Computed values

Calculations on CrLiO2 (C2/m) (biaxial ε∥ = -1.5%, (001) plane) with rigid-ion Morse (force field) (remark: doubtful: it relaxed to a cell whose proportions differ from the given one's by over 8%) yield an energy relative to the unstrained cell of 5.246 meV/atom and a mean in-plane stress, positive in tension of -6.514 GPa.

With MACE-MPA-0 (machine-learned potential), we obtain for WMoC (Pca21) (+1.6% uniaxial strain along [001], other dimensions held) an energy relative to the unstrained cell of 4.791 meV/atom and a uniaxial stress, positive in tension of 7.474 GPa.

With PET-OMat-S (machine-learned potential), we obtain for Cu2GeSTe2 (Imm2) ([100], [010] shear strain component = +2.25%) an energy relative to the unstrained cell of 0.682 meV/atom and a shear stress of 0.370 GPa.

Calculations on ZrPtSi (Pnma) (-1% uniaxial strain along [001]) with r²SCAN+SOC yield an energy relative to the unstrained cell of 1.543 meV/atom and a uniaxial stress, positive in tension of -3.058 GPa.

With GGA-PBEsol, we obtain for Cd6S2SeTe3 (P3m1) (+2% uniaxial strain along [0001]) an energy relative to the unstrained cell of 1.917 meV/atom and a uniaxial stress, positive in tension of 1.115 GPa.

Calculations on Al2GaIn5N2P6 (Cm) (under uniaxial strain of +1% in the [001] direction) with GGA-PBEsol yield an energy relative to the unstrained cell of 0.661 meV/atom and a uniaxial stress, positive in tension of 1.062 GPa.

With MACE-MPA-0 (machine-learned potential), we obtain for orthorhombic Br3CsPb (under uniaxial strain of +1% in the [001] direction) an energy relative to the unstrained cell of 0.161 meV/atom and a uniaxial stress, positive in tension of 0.133 GPa.

With PET-OMat-S (machine-learned potential), we obtain for Cs2AgBiBr6 (Fm-3m) (+1.2% biaxial strain in the (001) plane) an energy relative to the unstrained cell of 0.817 meV/atom and a mean in-plane stress, positive in tension of 0.296 GPa.

With r²SCAN, we obtain for Ag4Mg2Sr (I4/mmm) (under uniaxial strain of +3% in the [110] direction) an energy relative to the unstrained cell of 4.109 meV/atom and a uniaxial stress, positive in tension of 2.034 GPa.

With EAM (force field), we obtain for Au7Ni2 (P-31m) (-1.5% uniaxial strain along [1-100], other dimensions held) an energy relative to the unstrained cell of 2.607 meV/atom and a uniaxial stress, positive in tension of -3.600 GPa.

Calculations on Cd2SeTe (P3m1) (+3% biaxial strain in the (11-20) plane) with bond-order (force field) yield an energy relative to the unstrained cell of 11.78 meV/atom and a mean in-plane stress, positive in tension of 2.051 GPa.

Calculations on K2NaO9Ta3 (P-3m1) (biaxial ε∥ = -2.4%, (0001) plane) with MACE-MPA-0 (machine-learned potential) yield an energy relative to the unstrained cell of 15.06 meV/atom and a mean in-plane stress, positive in tension of -7.863 GPa.

Calculations on MnPb4Se2Te3 (I4mm) (biaxial ε∥ = -1.2%, (001) plane) with MACE-MPA-0 (machine-learned potential) (remark: not the ground state) yield an energy relative to the unstrained cell of 2.943 meV/atom and a mean in-plane stress, positive in tension of -1.284 GPa.

Calculations on C8H8N18O8 (P-1) (+2% biaxial (001) strain at constant perpendicular cell length) with SevenNet-0+D3(BJ) (machine-learned potential) (remark: doubtful: it relaxed to a cell whose proportions differ from the given one's by over 8%) yield an energy relative to the unstrained cell of 1.062 meV/atom and a mean in-plane stress, positive in tension of 0.733 GPa.

Calculations on BaO6PbTi2 (Amm2) (under uniaxial strain of +2.4% in the [010] direction) with PET-OMAD-S (machine-learned potential) yield an energy relative to the unstrained cell of 4.202 meV/atom and a uniaxial stress, positive in tension of 4.271 GPa.

Calculations on CsSnBr3 (P4/mbm) (+3% biaxial strain in the (001) plane, other dimensions held) with GGA-PBEsol yield an energy relative to the unstrained cell of 8.845 meV/atom and a mean in-plane stress, positive in tension of 1.216 GPa.

With PET-OMAD-S (machine-learned potential), we obtain for B3Hf2Nb2 (C2/m) (biaxial ε∥ = +1%, (001) plane) an energy relative to the unstrained cell of 3.114 meV/atom and a mean in-plane stress, positive in tension of 3.282 GPa.

Calculations on In4GaAlAs6 (Cm) (-0.8% biaxial strain in the (001) plane) with GGA-PBEsol yield an energy relative to the unstrained cell of 1.240 meV/atom and a mean in-plane stress, positive in tension of -0.941 GPa.

Calculations on Al2AsIn3N2P2 (Pm) (under uniaxial strain of +1% in the [001] direction) with GGA-PBEsol yield an energy relative to the unstrained cell of 0.742 meV/atom and a uniaxial stress, positive in tension of 1.290 GPa.

Calculations on AlIn4N5 (Cm) (biaxial ε∥ = -1%, (001) plane) with GGA-PBEsol yield an energy relative to the unstrained cell of 1.943 meV/atom and a mean in-plane stress, positive in tension of -2.077 GPa.

With SG4, we obtain for Cu2GeTe4Zn (Ama2) (under uniaxial strain of +0.75% in the [010] direction) an energy relative to the unstrained cell of 0.280 meV/atom and a uniaxial stress, positive in tension of 0.444 GPa.

With GFN1-xTB (tight binding), we obtain for CdPb5Se3Te3 (P3m1) (-4.5% biaxial (11-20) strain at constant perpendicular cell length) an energy relative to the unstrained cell of 71.13 meV/atom and a mean in-plane stress, positive in tension of -10.13 GPa.

Calculations on Ba3Mg6Pt3Ag2Au (Fmm2) (+3% biaxial strain in the (010) plane, other dimensions held) with GGA-PBEsol yield an energy relative to the unstrained cell of 15.64 meV/atom and a mean in-plane stress, positive in tension of 3.270 GPa.

Calculations on AlRh2Ta (P4/mmm) (under uniaxial strain of -2% in the [110] direction) with PET-MAD-S 1.6 (machine-learned potential) yield an energy relative to the unstrained cell of 3.598 meV/atom and a uniaxial stress, positive in tension of -3.958 GPa.